DFT results

At the r2SCAN level, Pd4GeSb (012) [Pnma] shows a surface energy of 1.04 J/m².
According to r2SCAN, Ta7Nb8TlC16 (100) [P-1] has a surface energy of 1.31 J/m².
At the PBEsol level, the (331) surface of MgZr8 [Cmcm] shows a surface energy of 1.65 J/m².
According to r2SCAN, LiGeBO4 (103) [I-4] (remark: may be polar) has a surface energy of 1.66 J/m².
At the r2SCAN level, Ti3C2As (10-10) [P63/mmc] shows a surface energy of 1.78 J/m².
At the PBEsol level, TiTa8 (210) [I4/mmm] shows a surface energy of 2.63 J/m².
According to r2SCAN, Zr3AlN (010) [Cmcm] has a surface energy of 2.05 J/m².
At the r2SCAN level, UPtGa (20-21) [P-62m] shows a surface energy of 1.38 J/m².
According to r2SCAN, Rb3YV2O8 (01-12) [P-3m1] has a surface energy of 0.49 J/m².
At the r2SCAN level, Cu4CdSi2S7 (10-1) [Cc] shows a surface energy of 0.49 J/m².
According to r2SCAN, CuIn2S3I (001) [Cm] (remark: may be polar) has a surface energy of 0.27 J/m².
According to r2SCAN, La3SbSe2 (010) [Immm] has a surface energy of 0.54 J/m².